According to r2SCAN+rVV10, the band of the skeletal bend at N bonded to Al, two C and Hf (mixed with the rock of CH3 bonded to N; the higher in wavenumber of 2 such; one mode per cell) at the reacting site after the step Hf(NMe2)4 → Hf(NMe2)3* + NMe2* on bare (111)-oriented Al (cell area 1.1 nm²) (remark: not checked against measurements; the product may have lower forms) has an infrared intensity per cell for polarization perpendicular to the surface of 0.5 km/mol.
At the HISS level, an O vacancy near the interface of ZrO2/SiO2 on the Si(001) substrate (0.1 Å into the amorphous ZrO2 from interface 3, the second interface of SiO2 with ZrO2, at a site bonded to 1 Si + 2 Zr, Fermi level at the VBM of Si, against O2 molecules) (remark: one site in one model; a lower structure may be missing; not checked against measurements) shows a ΔEf, charge state +2 of 5.14 eV.
At the PBEsol on HSE06 geometries level, Hf on Si's site next to Hf on Si's site in β-Si3N4 in P63/m (charge -1, spin 1/2, about C1 symmetry, nucleus: Hf with 5 N at 1.98 to 2.79 Å, part of the defect and with the most spin, mean of 2 alike) (remark: hardly checked against measurements for such a metal; the orbital term is left out, and may be large; the isotropic part lacks core polarization) shows an A_iso(¹⁷⁷Hf) of 37.8 MHz and an axial part (A∥ − A_iso)/2 of the ¹⁷⁷Hf hyperfine tensor of 16.0 MHz.
According to r2SCAN+rVV10, the etch step (*O)2SiF2 + H2O(g) → (*O)SiF2(OH) + *OH (H2O breaking the Si-O back bond; once the site has reacted with 2 HF) on bare α-quartz SiO2(0001), closed by siloxane bridges (1.44 nm² surface cell) has a transition-state Bader charge of the reacting Si atom of 3.38 e and a transition-state Bader charge of the reacting H atom of 0.66 e.
At the hybrid DFT (HSE06) level, an O vacancy near the interface of SiO2 on both polar faces of 4H-SiC (depth 0.7 Å from interface 2 into amorphous SiO2, 4H-SiC C face (000-1)) (remark: one site in one model; one charge is only metastable; this method missed its lab check) shows a Fermi level above the 4H-SiC VBM at which charge states +1 and 0 have equal formation energy of -0.66 eV and a Fermi level above the 4H-SiC VBM at which charge states 0 and -1 have equal formation energy of 3.97 eV.
At the RPBE//r2SCAN+rVV10 level, the reaction HCl(g) → HCl(surface, split or whole) on H-terminated Ge(100)-(2×1), one H per dimer atom, with 3.1 HCl per nm² adsorbed (1.28 nm² surface cell) (remark: r2SCAN+rVV10 missed its lab check on metals; a rebuilt layer, which a real surface needn't reach) shows a cumulative average reaction energy up to this coverage, starting from zero of -0.09 eV and a coverage-averaged reaction energy, 2.3 nm⁻² → this coverage of 0.08 eV.
According to DFT (r2SCAN), the bound F–vacancy pair, with the vacancy on the B site, in TaB2 in #191 (F coordinated by 1 B, vacancy formation energy included, F referenced to gas-phase F2 and removed B to elemental B) (remark: not checked against measurements; the real crystal is probably full of vacancies, unlike this ideal one) has a solution energy E_sol excluding zero-point energy of 0.82 eV and an E_sol (with ZPE) of 0.87 eV.
According to hybrid DFT (HSE06), a F–Si defect pair (F(i)–Si(C)) in 4H-SiC in #186 (4H polytype, charge 0, spin 1/2, on the hexagonal site of C, about Cs symmetry, nucleus: Si with 1 F at 1.90 Å and 4 Si at 2.18 to 2.24 Å, part of the defect and with the most spin) (remark: this charge is never the stable one) has a Voronoi spin population of the atom of 0.233 electrons, a s-projected spin magnetization within the atom's PAW sphere of 0.004 electrons, a p-orbital spin population in the atom's PAW sphere of 0.101 electrons and a Nd↑ − Nd↓ in the atom's PAW sphere of 0.031 electrons.
According to hybrid DFT (HSE06), Au on Si's site next to interstitial Fe in diamond cubic Si in Fd-3m (charge 0, spin 3/2, about Cs symmetry, nucleus: Si with 4 Si at 2.34 to 2.40 Å and 1 Fe at 2.61 Å, 2.61 Å from the atom with the most spin) has a Voronoi spin population of the atom of 0.027 electrons, a s-projected spin magnetization within the atom's PAW sphere of 0.003 electrons, a p-orbital spin population in the atom's PAW sphere of 0.014 electrons and a Nd↑ − Nd↓ in the atom's PAW sphere of -0.001 electrons.
At the r2SCAN on r2SCAN+rVV10 geometries level, the reaction Ta-N + HBr → Ta-Br + H-N of one molecule with one Ta-N bond in amorphous Ta3N5 (at one 2.12 Å bond picked as typical, with the attacked Ta bonded to 6 N, and the leaving N to 4 Ta at angles of 88°, 99° and 171° to the bond) (remark: the same calculation in r2SCAN+rVV10 missed its lab check on reaction energies; a learned potential made the glass; other bonds change too; the search is unsure in glasses with a metal) shows an energy of reaction from the separated gas molecule and glass, negative when energetically favored of 2.64 eV.
According to DFT (r2SCAN), a Ga atom (bonded to 5 O; to 4 O without the defect; 3.67 Å from the defect) at interstitial H (charge -1; as H on metal; nearest metals Zn at 1.6 Å, Ga at 1.7 Å, Ga at 3.2 Å, Ga at 3.5 Å and Zn at 3.6 Å) in amorphous In-Ga-Zn oxide (In:Ga:Zn = 2:3:1) (remark: not checked against measurements; a learned potential made the glass; usually not the lowest form at this charge; without the cell's charged background, about 0.2 eV higher per unit of positive charge; with the core hole its sign may differ) has an initial-state chemical shift of the Ga 1s binding energy from its mean in the defect-free film of -0.24 eV and a ΔEB(Ga 1s, initial state) with respect to the same site in the defect-free cell of -0.33 eV.
According to r2SCAN on r2SCAN+rVV10 geometries, a Si atom (bonded to 3 H and N; one of 2 alike) of intact adsorbed trisilylamine on clean monoclinic HfO2(-111) slab (adsorbed at a surface density of 0.76 × 10¹⁴ per cm²) (remark: at best metastable, as a reacted form is lower) has a Si Bader charge (ground state) of 2.73 e, a Q_Bader of Si (final state, incl. core-hole charge) of 2.04 e and a core-hole-induced increase in the adsorbate's Bader electron count (overestimates CT) of 0.21.